First-principles data

| Formula | Functional | E − E_start [eV] |
|---|---|---|
| Si: the Si(001) surface with 1 Ge and 2 Si added, structure d14b3b | PBEsol | -0.44 |